zinc-blende GaAs, vacancy–vacancy complex (VAs–VGa), charge +1, spin 1/2, about Cs symmetry, nucleus: Ga with 4 As at 2.44 to 2.50 Å, 5.91 Å from the atom with the most spin, mean of 2 alike by HSE06 (remark: sensitive to the k-mesh; the isotropic part lacks core polarization) -> isotropic hf interaction constant a of ⁶⁹Ga 46.5 MHz, ⁶⁹Ga anisotropic hyperfine parameter b (A∥ = a + 2b) 6.93 MHz
wurtzite GaN in P6_3mc, No. 186, B–N complex (B_Ga–N_i), charge +1, spin 1, about Cs symmetry, nucleus: Ga with 4 N at 1.93 to 1.96 Å, 4.27 Å from the atom with the most spin, mean of 2 alike by r2SCAN on HSE06 geometries (remark: the isotropic part lacks core polarization; in a test radical the isotropic part was over 25% off the all-electron value) -> isotropic hf interaction constant a of ⁶⁹Ga 23.5 MHz, ⁶⁹Ga anisotropic hyperfine parameter b (A∥ = a + 2b) 2.21 MHz
InGaZnO4 in P2/m, No. 10, vacancy on the Ga sublattice (VGa), Ga and Zn ordered in rows, charge 0, spin 1/2, about C1 symmetry, nucleus: Ga with 4 O at 1.78 to 1.89 Å, 4.01 Å from the atom with the most spin by HSE06 (remark: the state is in doubt; the isotropic part lacks core polarization) -> isotropic hf interaction constant a of ⁶⁹Ga -5.24 MHz, ⁶⁹Ga anisotropic hyperfine parameter b (A∥ = a + 2b) 0.45 MHz
monoclinic Ga2O3, Cr-for-Ga substitution (CrGa), charge 0, spin 3/2, on the Ga site with 6 O at a mean 2.00 Å, about Cs symmetry, nucleus: Ga with 6 O at 1.94 to 2.09 Å, 3.04 Å from the atom with the most spin, mean of 2 alike by HSE06 (remark: the isotropic part lacks core polarization) -> isotropic hf interaction constant a of ⁶⁹Ga 22.7 MHz, ⁶⁹Ga anisotropic hyperfine parameter b (A∥ = a + 2b) 0.93 MHz
zinc-blende GaP, vacancy on the P sublattice (VP), charge 0, spin 1/2, about Cs symmetry, nucleus: Ga with 4 P at 2.36 to 2.37 Å, 3.92 Å from the atom with the most spin, mean of 2 alike by HSE06 (remark: this charge is never the stable one; the isotropic part lacks core polarization) -> isotropic hf interaction constant a of ⁶⁹Ga 59.3 MHz, ⁶⁹Ga anisotropic hyperfine parameter b (A∥ = a + 2b) 3.52 MHz